DFT results

[r2SCAN+rVV10] CO adsorbed on the W(110)(2×1)-O surface with O in threefold hollows at 1/2 ML, coverage 0.88 × 10¹⁴ cm⁻², molecular state: Q_Bader(adsorbate), net = -0.44 e, adsorption-induced work function change = 0.23 eV
[ωB97X-D3(BJ)] transition state for conversion of WCl6 and HCOOH into W(HCOO)Cl5 and HCl by homogeneous vapor-phase protonolysis, singlet-state reaction: bond-forming H···Cl distance = 1.37 Å, MBO of the forming H–Cl bond = 0.77
[r2SCAN] a-InGaZnO4 (low density, 4.75 g/cc), Zn atom (bonded to 4 O; 3.47 Å from the defect) at an O vacancy holding two H (charge 0; as two H on metals; the missing O was bonded to 2 In, 1 Ga and 1 Zn; nearest metals Zn at 2.0 Å, Ga at 2.4 Å, In at 2.5 Å, In at 2.5 Å and Ga at 3.3 Å) (remark: not checked against measurements; a learned potential made the glass; with the core hole its sign may differ): Zn 1s binding energy shift in the initial-state approximation, relative to the Zn mean in the pristine film = -0.34 eV, ΔEB(Zn 1s, initial state) with respect to the same site in the defect-free cell = 0.01 eV
[HSE06 on r2SCAN geometries] amorphous In-Ga-Zn-O (In:Ga:Zn = 2:2:1), O atom (bonded to 1 In and 2 Ga at 1.88 to 2.12 Å), quenched structure 7, no defects (remark: such values missed their lab check; a learned potential made the glass): ¹⁷O QCC (C_Q) = 5.45 MHz
[LDA] Ca-doped polar orthorhombic HfO2 (Pca2₁) with Ca on 3.12% of cation sites and charge-compensating vacancies on 1.56% of O sites, ε = +3% (biaxial), (111) film, Hf31CaO63 SQS supercell, uniform P reversal, spacer and polar layers trading places (remark: not checked against measurements): reaction energy of polarization switching, E_final − E_initial, without dopant rearrangement = 9.7 meV per formula unit, Ps = ΔP/2 along the c axis = 45.1 μC/cm²
[r2SCAN on r2SCAN+rVV10 geometries] hydroxyl-terminated wurtzite ZnO(0001) with bridging OH at a surface density of 5.6 nm⁻², surface O atom (bonded to H and Zn, and to Zr of the adsorbate; donating an H bond to O; 0.5 Å above the adsorbate-free surface's top heavy atom) beside the adsorbed product of the step O-H* + Zr(NMe2)4 → O-Zr(NMe2)3* + HNMe2, adsorption density 0.92 nm⁻² (remark: the slab has an unscreened polarization field; the product may have lower forms): Bader charge on O in the ground state = -1.37 e, Bader charge on O in the core-hole state, including the charge of the hole = -0.85 e
[RPBE ΔSCF on r2SCAN+rVV10 geometries] bare Ru(0001), Ge atom (in ClGe; bonded to Cl, and to 3 Ru of the surface) of reacted GeCl4 (split into ClGe (on Ru) and 3 × Cl (on Ru)), coverage 0.99 per nm² (remark: its lab check passed, but had no case like this; a 3p hole stands in for the 3d one; other products may be lower): Ge 3d5/2 core-level binding energy relative to EF (calibrated against one experimental peak) = 29.03 eV
[r2SCAN+rVV10//rev-vdW-DF2] splitting of surface-bound CH3N into surface-bound CH3 and one nitrogen adatom on the silicon/titanium-terminated (131) face of C54 TiSi2 (a-axis shortest, c-axis longest) (remark: the same calculation in rev-vdW-DF2 missed its lab check): activation energy from the adsorbed reactant = 1.65 eV